When a neutral W vacancy (next to 4 Mo and 4 W) in Mo4W3 (space group I4/mmm) (35-atom simulation cell, W-rich chemical potentials) is calculated with HSE06 (remark: doubtful: it includes the strain energy of another functional's geometry), the defect formation energy is 3.97 eV.